NiAl(110)/SiO2(0001) coincidence interface (α-quartz, O-terminated), S on Ni site, Ni-site substitutional solute 0.9 Å off the interface plane, 1 solute per 1.74 nm², 15:8 surface-cell ratio, 30° in-plane rotation, SiO2 under 2.9% and 0.8% strain by DFT-r2SCAN (remark: not checked against measurements; an idealized interface, with no sites tried inside the SiO2; the partner has distorted; the solute relaxes over 1 Å off that site) => segregation energy from a substitutional site in bulk NiAl (negative if bound) -3.98 eV
Cl_Ni at the Σ5 (210)[001] STGB of CsCl-type NiAl, replacing Ni at the most open boundary site, coverage of one solute atom per 0.73 nm² by DFT-r2SCAN (remark: not checked against measurements; the solute relaxes over 1 Å off that site) => segregation energy from a substitutional site in bulk NiAl (negative if bound) -1.25 eV